rhombohedral Ga$_4$AlN$_2$As$_3$ (space group R3m), +1% isotropic strain within the (0001) plane / r2SCAN+D3(BJ) / density of states within about 0.2 eV of the Fermi level 0.091 states/eV per atom
tetragonal PtCuAl$_6$ (space group P4/mmm) / LDA / density of states within about 0.2 eV of the Fermi level 0.391 states/eV per atom